First-principles data

PBEsol run on SnSi5C6 (R3, no. 146), ε_biax = -0.8% in the (0001) plane finished: volume per atom = 11.0 A^3/atom
LAK run on VWSi4 (C2/m) finished: volume per atom = 13.1 A^3/atom